DFT results

PtAgF6 [R-3, rhombohedral], neutral H at an interstitial site (H_i), 32-atom cell, from the pure elements
functional: r2SCAN
ΔEf: -1.66 eV

In3GaAl2P6 [Pm, monoclinic], neutral vacant Al site (Va_Al) (site 2 of 2), 24-atom cell, from the pure elements
functional: revTPSS
remark: doubtful: it includes the strain energy of another functional's geometry
ΔEf: 4.68 eV

Zr6C3O2 [C2/m], neutral O vacancy, 33-atom cell, from the pure elements
functional: SevenNet-0 (machine-learned potential)
ΔEf: 4.99 eV

SnMoTe4 [P-6m2, hexagonal], neutral vacant Te site (Va_Te) (next to 3 Mo), 24-atom cell, from the pure elements
functional: rVV10
ΔEf: 2.94 eV

SrLaPSe [R3m, rhombohedral], neutral Se on the P site (Se_P), 28-atom cell, from the pure elements
functional: PBEsol+D3(BJ)
remark: doubtful: it includes the strain energy of another functional's geometry
ΔEf: -1.55 eV

YSc2In3N6 [Pmm2, orthorhombic], neutral vacant In site (Va_In) (site 3 of 3), 24-atom cell, from the pure elements
functional: SevenNet-0 (machine-learned potential)
ΔEf: 2.12 eV

Hf2CSn [R3m, rhombohedral], neutral vacant Hf site (Va_Hf) (site 2 of 2), 28-atom cell, from the pure elements
functional: optPBE-vdW
remark: doubtful: it includes the strain energy of another functional's geometry
ΔEf: 3.69 eV

K2Ca2PAs [P4mm, tetragonal], neutral vacant Ca site (Va_Ca), 24-atom cell, from the pure elements
functional: SOGGA
remark: doubtful: it includes the strain energy of another functional's geometry
ΔEf: 4.26 eV

SnPtS4 [P-3m1], neutral Sn interstitial, 36-atom cell, from the pure elements
functional: r2SCAN+D3(BJ)
ΔEf: 1.42 eV

W2TiMoSe8 [Pmm2, orthorhombic], neutral vacant Se site (Va_Se) (next to 2 Ti and 1 W), 24-atom cell, from the pure elements
functional: rVV10
ΔEf: 1.85 eV

BaLaMn2S5 [P4/mmm], neutral La vacancy, 36-atom cell, from the pure elements
functional: PET-OMat-S (machine-learned potential)
remark: not the ground state
ΔEf: 6.35 eV

Ca2Cu4Si3P [P4mm, tetragonal], neutral vacant Si site (Va_Si) (site 1 of 3), 30-atom cell, from the pure elements
functional: WC
remark: doubtful: it includes the strain energy of another functional's geometry
ΔEf: 2.24 eV

Ba3Sc2ZrO9 [P-3m1, trigonal], neutral vacant Ba site (Va_Ba) (site 1 of 2), 30-atom cell, from the pure elements
functional: PBEsol
ΔEf: 9.50 eV

LaYAuSi3 [Fmmm, orthorhombic], neutral Si on the Au site (Si_Au), 24-atom cell, from the pure elements
functional: PET-MAD-S 1.6 (machine-learned potential)
ΔEf: 1.35 eV

SnSi5C2Ge4 [P3m1, trigonal], neutral vacant Ge site (Va_Ge) (site 2 of 4), 36-atom cell, from the pure elements
functional: HSE06
remark: doubtful: it includes the strain energy of another functional's geometry
ΔEf: 2.95 eV

BiSF [Pnma, orthorhombic], neutral H at an interstitial site (H_i), 24-atom cell, from the pure elements
functional: r2SCAN+D3(BJ)
ΔEf: 1.56 eV

Al3NP2 [P3m1, trigonal], neutral vacant N site (Va_N) (4-fold site), 36-atom cell, from the pure elements
functional: MS0
ΔEf: 3.22 eV

Ca2Pt4GaSi3 [P-4m2, tetragonal], neutral Pt on the Si site (Pt_Si) (5-fold site), 40-atom cell, from the pure elements
functional: N12
remark: doubtful: it includes the strain energy of another functional's geometry
ΔEf: 1.47 eV

Ti2RuPt5 [Pbam], neutral Ti-on-Pt antisite (site 3 of 3), 32-atom cell, from the pure elements
functional: HSE06
remark: doubtful: it includes the strain energy of another functional's geometry
ΔEf: -0.54 eV

Ca5Mg4Al [P4/mmm, tetragonal], neutral Ca on the Al site (Ca_Al), 40-atom cell, from the pure elements
functional: PET-OMAD-S (machine-learned potential)
ΔEf: 0.64 eV

Sc8CS4 [R-3m], neutral S vacancy (site 2 of 2), 26-atom cell, from the pure elements
functional: MACE-MPA-0 (machine-learned potential)
ΔEf: 4.12 eV

BaPtIn5 [P4/mmm], neutral In vacancy (3-fold site), 28-atom cell, from the pure elements
functional: r2SCAN+SOC
ΔEf: 0.84 eV

Hf4CN3 [C2/m, monoclinic], neutral vacant N site (Va_N) (site 4 of 4), 48-atom cell, from the pure elements
functional: PET-OMAD-S (machine-learned potential)
ΔEf: 3.29 eV

Ga2AlNP2 [Cm, monoclinic], neutral vacant P site (Va_P) (site 3 of 4), 36-atom cell, from the pure elements
functional: PET-MAD-S 1.6 (machine-learned potential)
ΔEf: 1.47 eV